First-principles data

Calculations on Al4Mo(101) (I4/m, tetragonal) (12.4-Å-thick slab) with DFT-LDA yield a work function φ of 4.39 eV. With HSE06+D3(BJ), we obtain for a sheet of CuSO4 (P21/m) (3 layers) (remark: not the ground state) a calculated band gap of 3.40 eV. Calculations on Pd7Sc3 (C2/m, monoclinic) with r2SCAN meta-GGA yield a formation enthalpy of -0.92 eV atom⁻¹. Calculations on beta-sodium azide(10-10) (6.3-Å-thick slab) with DFT (PBEsol) yield an IP of 5.17 eV. With DD-PBE0, we obtain for TiGeO4 (P21212, orthorhombic) a calculated maximum gap around the Fermi energy of 3.858 eV and a calculated ε(lowest unoccupied) − ε(highest occupied) of 3.858 eV. With HSE06 hybrid DFT, we obtain for Mg substituting for Pd (site 2 of 2) in D022 NbPd3 (I4/mmm) (1 in 27) a near-Fermi-level density of states (DOS, window half-width ≈ 0.4 eV) of 0.390 states/eV per atom. Calculations on the (11-20) surface of MgAgCl3 (R-3) (13.0 Å film) with HSE06 hybrid DFT yield an IP of 7.91 eV. Calculations on PtAsN (P213) with PET-OMAD-S (machine-learned potential) yield a Hill shear modulus of 109.3 GPa, a polycrystalline Young's modulus (Hill) of 277.6 GPa, a highest Γ-point phonon frequency of the simulation cell of 655.3 cm⁻¹, an energy of mixing ΔE_mix (reference states: PtN2 and PtAs2, both in space group Pa-3) of 168.5 meV per atom, a νH of 0.270 and a longitudinal wave speed cL in a polycrystal of 5.400 km s⁻¹. Calculations on Pt substituting for Sn in A15 Nb3Sn (Pm-3n) (1 in 8) with DFT (PBEsol) yield a substitution energy E_sub of -0.70 eV. Calculations on AlV4C2P (P-6m2, hexagonal) with DFT-LDA yield a near-Fermi-level density of states (DOS, window half-width ≈ 0.2 eV) of 0.471 states/eV per atom. Calculations on P substituting for C in Mn3SnC (Pm-3m) (1 in 8) with DFT (PBEsol) yield a near-Fermi-level density of states (DOS, window half-width ≈ 0.4 eV) of 0.827 states/eV per atom, a spin polarization near EF of -25.89 % and a maximum local spin moment of 1.058 μ_B. Calculations on a neutral Al-on-W antisite (AlW) in Al5W2 (P4/mbm, tetragonal) (W-rich limit, 42-atom supercell) with DFT (PBEsol) (remark: doubtful) yield a formation enthalpy of 0.12 eV. With DFT (PBEsol), we obtain for Cl incorporated on the F sublattice (ClF) (7-fold site) in Ag6SrF8 (R-3, rhombohedral) (1 of 24 replaced) a substitution energy E_sub of 0.93 eV. With r2SCAN meta-GGA, we obtain for W2VCN2(11-20) (P-6m2, hexagonal) (8.5-Å-thick slab) a work function φ of 4.74 eV. Calculations on Hg3SnS4 (I-42m, tetragonal) with DFT (PBEsol) yield an electron effective mass m* of 0.29 m_0. Calculations on ZnNiPtTi(100) (I-4m2, tetragonal) (7.6-Å-thick slab) with r2SCAN meta-GGA yield an average distance from each atom to its closest neighbor of 2.554 Å, a slab thickness d between the centres of the outermost atoms of 6.211 Å and a smallest interatomic separation of 2.473 Å.